HSE06 run on ReSSe (F-43m) (remark: doubtful: it includes the strain energy of another functional's geometry) finished: enthalpy of formation = -0.5 eV/atom
rev-vdW-DF2 run on TaSeS (R3m), 2 + 2 superlattice finished: mean density of states in a window of roughly ±0.4 eV centred on EF = 0.655 states/eV per atom
MS0 run on magnesium gallium sulfide (Mg2Ga2S5), two-dimensional (2D) nanosheet finished: E_vac − E_CBM = 3.7 eV
vdW-DF-cx run on V2IrRh intermetallic (Cmmm), 2 + 2 superlattice (remark: doubtful: it includes the strain energy of another functional's geometry) finished: enthalpy of formation = -0.5 eV/atom
r²SCAN run on LaAlTeSe (Pm), 1 + 1 superlattice finished: electron effective mass m* = 0.41 m_e
LDA run on Pd3In intermetallic (Pm-3m) finished: mean density of states in a window of roughly ±0.4 eV centred on EF = 0.788 states/eV per atom
HSE06 run on thallium potassium sulfide (TlKS) (Pnma) finished: calculated electronic band gap = 2.0 eV
PBE0-1/3 run on rubidium silver carbide (RbAgC2) (P4_2/mmc) finished: calculated electronic band gap = 5.1 eV
r²SCAN run on ZrPdPtSiGe (C222), 1 + 1 superlattice finished: mean density of states in a window of roughly ±0.4 eV centred on EF = 0.524 states/eV per atom
PBEsol+DMFT run on Cr2Co intermetallic (Fd-3m) finished: calculated electronic band gap = 0.0 eV
HSE06 run on AlInSe2 (Pmmn), 2 + 2 superlattice finished: hole effective mass (harmonic mean over directions) = 0.205 m_e
r²SCAN+SOC run on yttrium silver silicide (YAgSi) (P6_3/mmc) finished: enthalpy of formation = -0.6 eV/atom
r²SCAN run on Ta6AlGa intermetallic (C2/m), 2 + 2 superlattice finished: cell volume per atom = 17 Å³/atom
PET-OMat-S (machine-learned potential) run on iridium cobalt silicide (IrCoSi) (P4/nmm) finished: enthalpy of formation = -0.4 eV/atom
mBEEF run on iron ruthenium nitride (FeRuN4) (P2_12_12), 2 + 2 superlattice finished: cell volume per atom = 8 Å³/atom
TASK run on Ba2Cd intermetallic (I4/mmm) finished: calculated electronic band gap = 0.0 eV